Simulation summary

When the (100) surface of CoIr<sub>2</sub>Mo (I4/mmm, tetragonal) (5.7 Å film) is calculated with HSE06 hybrid DFT (remark: doubtful: it includes the strain energy of another functional's geometry), the γ<sub>surf</sub> is 3.32 J/m².
When the (11-20) surface of NaRhS2 (P-3m1) (5.4 Å film) is calculated with MACE-MPA-0 (machine-learned potential), the γ<sub>surf</sub> is 0.84 J/m².